Crystal  Space group  System  Functional  Remark  Result  experimental value
W3VS6Se2  P3m1  -  PBE  -  net magnetic moment 0.1 μB per atom  -
tetragonal MnAu<sub>2</sub>  I4/mmm, no. 139  +3% biaxial strain in the (001) plane, other dimensions held  PBEsol  -  density of states within about 0.2 eV of the Fermi level 0.349 states/eV per atom; mean Fermi velocity 7.693 10⁵ m/s; spin polarisation near the Fermi level -7.51 %; largest spin moment on one atom 3.800 μB; energy relative to the unstrained cell 25.18 meV/atom; mean in-plane stress, positive in tension 7.799 GPa  unstrained MnAu2 (CaC2 type, I4/mmm): ordered moment 3 μB (for Mn)
monoclinic ordered Ga<sub>1.5</sub>Al<sub>0.5</sub>O<sub>3</sub>  Cm, no. 8  +1.5% biaxial strain in the (001) plane  PBEsol  -  lattice constant a 12.33 Å; lattice constant b 3.052 Å; lattice constant c 5.730 Å; density 5.275 g/cm³; mean distance to the nearest neighbour 1.867 Å; shortest distance from O to its first shell of neighbours 1.837 Å  -
CuPt-ordered Ga<sub>0.5</sub>Al<sub>0.5</sub>As  R3m, no. 160  -  GFN1-xTB (tight binding)  -  volume 23 Å³ per atom  -
monoclinic ordered Ta<sub>0.75</sub>Nb<sub>0.25</sub>C  C2/m, no. 12  -  PW91  -  density of states within about 0.2 eV of the Fermi level 0.340 states/eV per atom  -
monoclinic HfZr<sub>2</sub>NbO<sub>8</sub>  Cm, no. 8  -  SevenNet-0 (machine-learned potential)  -  lowest optical phonon at the zone centre (negative if imaginary) 48.60 cm⁻¹  -
ScIn2GaN4  P3m1  -1.2% biaxial strain in the (0001) plane  PBE  -  volume 14 Å³ per atom  -
CuAu-I ordered In<sub>0.5</sub>Ga<sub>0.5</sub>As  P-4m2, no. 115  -1.5% biaxial strain in the (001) plane  PET-MAD-S 1.6 (machine-learned potential)  without LO-TO splitting  highest zone-center phonon frequency 244 cm⁻¹  -